DFT results

## ordered ScSBr₀.₅Cl₀.₅ [Pmm2]
r2SCAN+rVV10 results
magnitude of e²qQ/h at the Cl site: 9.69 MHz
highest nuclear quadrupole resonance frequency of chlorine: 5.12 MHz

## YbRuIrGe2 [I-4m2]
r²SCAN results
magnitude of e²qQ/h at the Ge site: 25.5 MHz
highest nuclear quadrupole resonance frequency of germanium: 4.19 MHz